r²SCAN gives (Zn, O)-codoped zb-Al0.75Sc0.25N (Zn on 8.33% of cation sites, O on 8.33% of anion sites) (stress-free, one quasi-random Al32Sc12Zn4N44O4 cell) (remark: not checked against measurements) an energy relative to the wurtzite phase of 97.0 meV per formula unit.
HSE06 on r²SCAN+rVV10 geometries gives rock salt AlN with Sc on 41.7% of the cation sites (stress-free, one quasi-random Al28Sc20N48 cell) (remark: the same calculation in r2SCAN+rVV10 missed its lab check) an energy relative to the wurtzite phase of 52.1 meV per formula unit.
r²SCAN gives layered hexagonal ZnO co-doped with 4.17 cat% Na and 4.17 cat% Sc, held flat (stress-free, one quasi-random Zn44Na2Sc2O48 cell) (remark: not checked against measurements) an energy relative to the wurtzite phase of 89.9 meV per formula unit.
r²SCAN predicts that zinc blende GaN with Ge on 6.25% of the cation sites and compensating vacancies on 2.08% of the cation sites (stress-free, one quasi-random Ga44Ge3N48 cell) (remark: not checked against measurements) has an energy relative to the wurtzite phase of 18.2 meV per formula unit.
r²SCAN+rVV10 gives co-substituted layered hexagonal Al0.75Sc0.25N (no buckling allowed) with Be at a cation fraction of 4.17% and O at an anion fraction of 4.17% (stress-free, one quasi-random Al34Sc12Be2N46O2 cell) (remark: not checked against measurements) an energy relative to the wurtzite phase of 121.9 meV per formula unit.
HSE06 on r²SCAN+rVV10 geometries gives layered hexagonal AlN co-doped with 16.7 cat% Zn and 16.7 cat% Si, held flat (stress-free, one quasi-random Al32Zn8Si8N48 cell) (remark: not checked against measurements) an energy relative to the wurtzite phase of 328.2 meV per formula unit.
r²SCAN+rVV10 predicts that layered hexagonal (held flat) GaN with Zn on 12.5% of the cation sites and Hf on 12.5% of the cation sites (stress-free, one quasi-random Ga36Zn6Hf6N48 cell) (remark: not checked against measurements) has an energy relative to the wurtzite phase of 312.9 meV per formula unit.
r²SCAN gives rs-Al0.75Sc0.25N with 8.33 cation% Lu (stress-free, one quasi-random Al32Sc12Lu4N48 cell) (remark: the same calculation in r2SCAN+rVV10 missed its lab check) an energy relative to the wurtzite phase of 200.9 meV per formula unit.
HSE06 on r²SCAN+rVV10 geometries predicts that zinc blende AlN doped with 33.3% Y on the cation sites (stress-free, one quasi-random Al32Y16N48 cell) (remark: not checked against measurements) has an energy relative to the wurtzite phase of 104.0 meV per formula unit.
r²SCAN+rVV10 predicts that zinc blende GaN with Sc on 16.7% of the cation sites (stress-free, one quasi-random Ga40Sc8N48 cell) (remark: not checked against measurements) has an energy relative to the wurtzite phase of 34.3 meV per formula unit.
LDA gives zinc-blende-type Al0.75Sc0.25N alloyed with Ca and Zr at cation fractions of 2.08% and 2.08%, respectively (stress-free, one quasi-random Al34Sc12ZrCaN48 cell) (remark: not checked against measurements) an energy relative to the wurtzite phase of 112.4 meV per formula unit.
r²SCAN predicts that scandium-doped bulk GaN in the graphite-like hexagonal phase (sheets held planar, 41.7% doping on a cation basis, dopants filling neighboring sheets one by one) (stress-free, Ga28Sc20N48 cell) (remark: not checked against measurements) has an energy relative to the wurtzite phase of 160.5 meV per formula unit.